First-principles data

crystal	symmetry	system	theory	result
Ni₅Pt₃	#119	-	GGA-PBEsol	mean density of states in a window of roughly ±0.2 eV centred on E_F 1.651 states/eV per atom; electron spin polarization in an energy window around E_F -49.91 %; largest local spin magnetic moment μ_spin 0.725 μB
Pd₂B	#58	+2.25% (001) biaxial strain	r²SCAN	mean density of states in a window of roughly ±0.2 eV centred on E_F 0.269 states/eV per atom; strain energy per atom 9.865 meV atom⁻¹; average in-plane stress (tensile positive) 5.442 GPa
WTi₂Si₂C₅	#160	at p = 5 GPa	TM	mean density of states in a window of roughly ±0.2 eV centred on E_F 0.324 states/eV per atom
Cr₇Si	#200	-	DFT-LDA	mean density of states in a window of roughly ±0.2 eV centred on E_F 0.922 states/eV per atom; Hill shear modulus 126.5 GPa; VRH Young's modulus 330.7 GPa; C11 522.6 GPa; C12 166.3 GPa; C44 100.3 GPa
In₃AlP₄	#166	-3% uniaxial strain parallel to [0001]	r²SCAN	mean density of states in a window of roughly ±0.2 eV centred on E_F 0.430 states/eV per atom; strain energy per atom 5.236 meV atom⁻¹; uniaxial stress (+ tensile, − compressive) -2.660 GPa
FeCo₃Ge	#63	-	GGA-PBEsol	mean density of states in a window of roughly ±0.2 eV centred on E_F 0.711 states/eV per atom; electron spin polarization in an energy window around E_F -32.90 %; Hill shear modulus 89.66 GPa; VRH Young's modulus 236.8 GPa; largest local spin magnetic moment μ_spin 2.691 μB; Hill-averaged Poisson ratio 0.320
VB3	R-3m	-0.8% uniaxial strain along [1-100]	r²SCAN	mean density of states in a window of roughly ±0.2 eV centred on E_F 0.149 states/eV per atom; strain energy per atom 0.880 meV atom⁻¹; uniaxial stress (+ tensile, − compressive) -4.524 GPa
TiAl3-type Pd3In	I4/mmm	-	HSE12s	mean density of states in a window of roughly ±0.2 eV centred on E_F 0.256 states/eV per atom; Fermi-surface average of v_F 9.980 10⁵ m/s; Hill shear modulus 45.49 GPa; VRH Young's modulus 124.1 GPa; C11 200.4 GPa; C12 109.2 GPa
La₄GeSi₃	#25	-0.75% (001) biaxial strain	HISS	mean density of states in a window of roughly ±0.2 eV centred on E_F 0.656 states/eV per atom; strain energy per atom 1.601 meV atom⁻¹; average in-plane stress (tensile positive) -1.323 GPa
HfPdAg	#107	+0.5% uniaxial strain parallel to [110]	HSE	mean density of states in a window of roughly ±0.2 eV centred on E_F 0.257 states/eV per atom; Fermi-surface average of v_F 7.290 10⁵ m/s
η-AuSn4	Ccce	+1% uniaxial strain along [010]	DFT-LDA	mean density of states in a window of roughly ±0.2 eV centred on E_F 0.429 states/eV per atom
Hf₂V₃Rh	#166	+1% (0001) biaxial strain	r²SCAN+SOC	mean density of states in a window of roughly ±0.2 eV centred on E_F 0.548 states/eV per atom; strain energy per atom 2.262 meV atom⁻¹; average in-plane stress (tensile positive) 2.327 GPa
Pt4NiCu5	P4/mmm	-	r²SCAN	mean density of states in a window of roughly ±0.2 eV centred on E_F 0.863 states/eV per atom; electron spin polarization in an energy window around E_F -29.01 %; largest local spin magnetic moment μ_spin 0.465 μB
MgCuAgZn₆	#8	-0.75% (010) biaxial strain	r²SCAN+D3(BJ)	mean density of states in a window of roughly ±0.2 eV centred on E_F 0.233 states/eV per atom
MnFe3N4	P-43m	-	PBEsol+SOC	mean density of states in a window of roughly ±0.2 eV centred on E_F 0.712 states/eV per atom; largest local spin magnetic moment μ_spin 1.512 μB; largest absolute orbital contribution to an atom's magnetic moment 0.006 μB
CdPtSn	#216	-	GGA-PBEsol	mean density of states in a window of roughly ±0.2 eV centred on E_F 0.397 states/eV per atom; Fermi-surface average of v_F 10.56 10⁵ m/s; Hill shear modulus 25.87 GPa; VRH Young's modulus 71.91 GPa; C11 140.1 GPa; C12 92.92 GPa